Simulation summary

Compound & Case & Theory & Remark & ΔE$_{B}$(As 3d) relative to the perfect crystal [eV] \\
\hline
gallium arsenide & nitrogen-vacancy pair (N$_{As}$–Va$_{Ga}$), charge -3, atom: As with 3 Ga at 2.41 to 2.42 Å, 2.2 Å from the defect & PBEsol ΔSCF on r²SCAN geometries & such values missed their lab check; one k-point can split like atoms by about 0.3 eV & -1.23 \\